Calculated properties

PBEsol on HSE06 geometries predicts that the H–H complex (H$_{\mathrm{i}}$–H$_{\mathrm{i}}$) in monoclinic ZrO$_2$ (charge -1, spin 1/2, about C1 symmetry, nucleus: Zr with 7 O at 2.04 to 2.31 Å, 4.01 Å from the atom with the most spin) (remark: hardly checked against measurements for such a metal; this charge is never the stable one; the orbital term is left out, and may be large; the isotropic part lacks core polarization) has a Zr-91 spin-dipolar hyperfine constant A$_{dip}$ (A∥ = A$_{iso}$ + 2A_dip) of 1.14 MHz.